First-principles data

BaNi₂Pb₂O₇ (I4/mmm) (on the lattice of BaNi2Sn2O7) was studied in r2SCAN+rVV10, where its density of states within about 0.4 eV of the Fermi level equals 0.057 states/eV per atom, its spin polarisation near the Fermi level equals 67.68 % and its largest spin moment on one atom equals 1.677 μB.
Ta₂Nb₂VN₅ (P3m1) was studied in GGA-PBEsol, where its density of states within about 0.2 eV of the Fermi level equals 0.109 states/eV per atom, its shear modulus (Hill average) equals 240.8 GPa, its Young's modulus (Hill average) equals 586.6 GPa, its elastic constant C11 equals 630.7 GPa, its elastic constant C12 equals 211.5 GPa and its elastic constant C13 equals 151.4 GPa.
MgCd₂O₃ (Cc) was studied in HSE, where its calculated band gap equals 2.01 eV.
Rb2CaThO4 (P2/m) (+1.2% biaxial strain in the (010) plane) was studied in r²SCAN, where its volume equals 18.8 Å³/atom.
LaCoNiP₂ (I4̄m2) (+2% biaxial strain in the (001) plane, other dimensions held) was studied in PBEsol+DMFT, where its largest lasting moment of a d shell in the paramagnet equals 0.468 μB, its largest instantaneous moment of a d shell equals 1.454 μB and its mass enhancement of the quasiparticles equals 1.449.
YCuAl5 (P4/mmm) was studied in GGA-PBEsol, where its bulk modulus equals 85 GPa.
Ga₄PAsSb₂ (Pmm2) (+0.75% uniaxial strain along [010]) was studied in HSE, where its longest distance from As to its first shell of neighbours equals 2.526 Å and its mean transverse strain equals -0.162 %.
TaNb3Au (Cm) was studied in MACE-MPA-0 (machine-learned potential), where its shear modulus (Hill average) equals 51.87 GPa, its Young's modulus (Hill average) equals 140.8 GPa, its highest zone-centre vibration of the computed cell equals 166.6 cm⁻¹, its energy of mixing from Ta4Au and Nb4Au in the I4/m structure equals 1.623 meV/atom, its Poisson's ratio (Hill average) equals 0.357 and its longitudinal speed of sound in a polycrystal equals 4.396 km/s.
Cu₂AsTe (P6̄m2) was studied in AM05, where its volume equals 17.6 Å³/atom.
Within GGA-PBEsol, BC8 Ge is found to have a density of states within about 0.4 eV of the Fermi level of 0.249 states/eV per atom and a highest zone-centre vibration of the computed cell of 250.7 cm⁻¹.
Ba₂PtAu (Amm2) was studied in GGA-PBEsol, where its lowest optical phonon at the zone centre (negative if imaginary) equals 53.32 cm⁻¹.
SnCdTe2 (P3m1) was studied in r2SCAN+rVV10, where its lowest optical phonon at the zone centre (negative if imaginary) equals 16.34 cm⁻¹.
Within GGA-PBEsol, TlMgZnBO₃Br₂ (R3) is found to have a static permittivity of 7.5.
Fe₇Ni (R3̄m) was studied in r²SCAN (remark: without LO-TO splitting), where its top optical phonon equals 308 cm-1.
VMnRu₂ (P4/mmm) was studied in HSE (remark: without LO-TO splitting), where its top optical phonon equals 294 cm-1.
B₅N₃As₂ (Amm2) was studied in GGA-PBEsol, where its energy of formation equals -0.33 eV/atom.
Within r²SCAN, Bi₅SbWO₁₂ (P1) (remark: without LO-TO splitting) is found to have a top optical phonon of 829 cm-1.
Within GGA-PBEsol, GeHf₂C₃ (P3m1) is found to have a hole mass (harmonic mean over directions) of 1.423 m_e, a shear modulus (Hill average) of 50.70 GPa, a Young's modulus (Hill average) of 137.4 GPa, an elastic constant C11 of 246.4 GPa and an elastic constant C12 of 107.5 GPa.
Cu₂Sn₂AsBiSb₂ (C2) was studied in r2SCAN+SOC, where its density of states within about 0.2 eV of the Fermi level equals 0.146 states/eV per atom.
Au₃Ge (Pm3̄m) was studied in GGA-PBEsol, where its volume equals 17.4 Å³/atom.
Within HSE, NiAs-type TiS (-3.6% uniaxial strain along [1-100], other dimensions held) (remark: without LO-TO splitting) is found to have a top optical phonon of 373 cm-1.
Within vdW-DF2, Ga2Te2Se (Cm) is found to have an energy of formation of -0.28 eV/atom.
Ca2CuSnN (P4/mmm) was studied in GGA-PBEsol, where its density of states within about 0.2 eV of the Fermi level equals 0.743 states/eV per atom, its Drude plasma energy (mean over directions) equals 3.346 eV, its Drude plasma energy (in the basal plane) equals 2.958 eV, its Drude plasma energy (along c) equals 4.013 eV, its resistivity times mean free path, ρλ (mean over directions) equals 18.39 10⁻¹⁶ Ω m² and its resistivity times mean free path, ρλ (in the basal plane) equals 17.89 10⁻¹⁶ Ω m².
Within PET-MAD-S 1.6 (machine-learned potential), LaAuGa2 (R-3m) (+3% biaxial strain in the (0001) plane, other dimensions held) (remark: without LO-TO splitting) is found to have a top optical phonon of 146 cm-1.